Calculations on the reaction MoF5(g) + 5/4 SiHCl3(g) + 5/4 H2(g) → Mo(s) + 5/4 SiF4(g) + 15/4 HCl(g) with ωB97M-V with measured sublimation enthalpies (remark: this method missed its lab check) yield a ΔrH(298 K) of -4.29 eV.
With r2SCAN+rVV10, we obtain for the ZrCl4/GaSb(110) adsorption system with a bare substrate (coverage 0.63 per nm², intact) a net Bader charge of the adsorbate of -0.18 e and a vacuum energy level shift on adsorption of 0.22 eV.
With HSE06, we obtain for a pair made of a substitutional lanthanum impurity at the hafnium site and a substitutional tungsten impurity at the hafnium site (LaHf–WHf) in m-HfO2 (charge +2, spin 1/2, about C1 symmetry, nucleus: W with 7 O at 1.83 to 2.23 Å, part of the defect, 4.6 Å from the atom with the most spin) a net spin within the atom's Voronoi cell of 0.000 electrons.
Calculations on the elementary step (CH3)2NNH2* → N(CH3)2* + NH2* over Ir(111) in the presence of 7.8 preadsorbed NH species per nm² (1.03 nm² cell) with harmonic transition-state theory on RPBE//rev-vdW-DF2 (remark: the layer has a lower arrangement that the search missed; any barrier to entering the layer is left out; may be too fast, as any rise to the separated fragments isn't counted) yield a log10 of the reactive uptake coefficient at 300 °C, excluding site blocking by the layer of -21.0.
Calculations on a pair made of a substitutional silicon impurity at the gallium site and a substitutional tellurium impurity at the phosphorus site (SiGa–TeP) in GaP (charge 0, C3v symmetry) with PBEsol at r2SCAN's lattice yield an average Si–P bond length (3 bonds of the defect Si, 64-site supercell, single k-point) of 2.311 angstrom.
With HSE06 on r2SCAN geometries, we obtain for SiGe (F-43m) with Cd replacing 3.12% of the Si atoms (7.3×10²⁰ cm⁻³) (ordered alloy, periodic array of neutral dopants, at the undoped r2SCAN lattice, no spin-orbit coupling) (remark: not checked against measurements; unreliable, as the coarse k-mesh may polarize the carriers falsely; its carriers are neither clearly free nor bound) a magnetic moment per impurity atom of 2 μ_B, a μ(Cd) of 0.16 μ_B and a moment carried by the atoms neighbouring cadmium of 0.47 μ_B.
With B3LYP-D4/C-PCM with no outer waters, we obtain for aqueous [Pb(C4H3O6)(H2O)]⁻ (distorted seesaw, singlet, ligand bound by 1 alcohol O, 1 alcohol OH and 1 carboxyl O, protonated at coordinated alcohol O; ligand, in any protonation state: L-tartrate) a distance from the most positive H to its bonded O atom of 0.970 angstrom, a zero-point energy correction of 271.9 kJ mol⁻¹ and a CN_Pb of 4.
Calculations on a tantalum interstitial (Ta_i) in ordered Mg0.5Zn0.5O (Pmc21) (an ordered alloy) with r2SCAN with HSE06 band edges (remark: a lower state may be missing; spin-orbit coupling matters here, and is left out; less sure for a partly filled d or f shell; an unsure finite-size correction; the host's gap may be too narrow) yield a (+/3+) charge transition level above the VBM of 3.18 eV and a (+/3+) charge transition level below the CBM of 0.69 eV.
Calculations on Cd on Ge's site in rutile GeO2 (P42/mnm) (in its lowest form at each charge) with HSE06 (remark: the supercell may bias an open shell's anisotropy; not checked against measurements) yield a shift of the defect formation energy on -1.5% hydrostatic volume change, q = -1, Fermi level pinned at the valence band maximum of 320 meV, a shift of the defect formation energy on +1.5% hydrostatic volume change, q = -1, Fermi level pinned at the valence band maximum of -308 meV, a change in defect formation energy at -2% biaxial strain in the (001) plane for charge state -1, with the Fermi level at the VBM of 595 meV, a change in defect formation energy at +2% biaxial strain in the (001) plane for charge state -1, with the Fermi level at the VBM of -482 meV, a strain-induced shift in formation energy for charge state q = -1 with EF at the valence band maximum, uniaxial stress along [100], ε = -1% of 77 meV and a strain-induced shift in formation energy for charge state q = -1 with EF at the valence band maximum, uniaxial stress along [100], ε = +1% of -72 meV.
With B3LYP-D4/C-PCM, we obtain for the second intermediate in the aqueous cleavage of the B-N bond of B(NH2)(OH)-NHB(NH2)2 (a cluster model of boron nitride) by HF (3 further explicit waters, etchant at 1 mol/L, associative path; at this point: adduct) an interatomic distance r(B-N) for the bond to the departing group of 1.593 angstrom, a B–F distance to the incoming group of 1.420 angstrom and a bond angle between the newly attached and departing groups of 108 °.
Calculations on substitutional Sb on one Sc site 2.6 Å below the Sc-terminated ScSi(010) surface (axes c < a < b) with rev-vdW-DF2 (remark: this method missed its lab check on pure metals) yield a ΔE_sub (Sb from SbH3(g) − 3/2 H2(g), Sc to Sc(s)) of 1.57 eV and an energy of segregation from the corresponding site 4.8 Å deep to this site (negative if favorable) of -0.21 eV.
Calculations on a substitutional rhodium impurity at the titanium site (RhTi) in TiAlN2 (I41/amd) (an ordered alloy) with PBEsol on r2SCAN geometries (remark: not checked against measurements) yield a solution energy of Rh relative to bulk Rh and bulk Ti of 5.19 eV.
Calculations on the symmetric tilt grain boundary in hcp Ti with tilt axis [1-210] and grain boundary plane (10-15) with PBEsol + Landauer transport (remark: the same calculation in r2SCAN missed its lab check; its magnetic state is unsure) yield a spin-up specific resistance of 3.85 fΩ m² and a spin-resolved specific resistance (spin down) of 3.85 fΩ m².
Calculations on Zn_Al near the a-Al2O3/a-InGa3Zn2O8 interface (0.2 Å into the amorphous InGa3Zn2O8 from interface 1, at a site bonded to 5 O) with HSE06 (remark: one site in one model) yield a total spin moment in charge state +1 of 0.00 μ_B, a nearest-neighbor distance of the Zn atom, to O, charge state +1 of 1.885 angstrom and an atomic charge of Zn in the intrinsic atomic orbital basis, charge state +1 of 1.55 e.
Calculations on Mo3Si (Pm-3n) (Cr3Si-type structure, in shear on (011) along [100], other stresses relaxed) with RPBE (remark: the same calculation in r2SCAN missed its lab check; in r2SCAN an instability sets in before the peak) yield an ideal shear strength (ISS) taken as the first peak in true stress of 21.1 GPa.
With HSE06 + transition-state theory with a kT/h prefactor, we obtain for a near-interface C dangling bond with three Si neighbours in SiO2 on the polar 4H-SiC surfaces (0.8 Å into the 4H-SiC from interface 2, the C face, (000-1), of 4H-SiC against SiO2, total charge 0, reaction: C-H + NH3 → C-NH2 + H2) (remark: one path at one site in one model; an end point may not be fully relaxed; not checked against measurements) a log10 of the forward rate constant (s⁻¹) from the ZPE-corrected barrier at 125 °C of -47.7, a log10 of the forward rate constant (s⁻¹) from the ZPE-corrected barrier at 400 °C of -22.7, a base-10 logarithm of the reverse rate constant (s⁻¹) including zero-point energy at 125 °C of -29.8 and a base-10 logarithm of the reverse rate constant (s⁻¹) including zero-point energy at 400 °C of -12.1.